Calculated properties

| formula | theory | energy relative to the Ibam structure [meV/atom] |
|---|---|---|
| tetragonal SiS2 | optB88-vdW | -8.26 |